First-principles data

CH$_{2}$C + O → CHC + OH reaction with all species adsorbed on Rh(111) by rev-vdW-DF2 (remark: this method missed its lab check) → activation barrier with respect to the separately adsorbed reactants 1.54 eV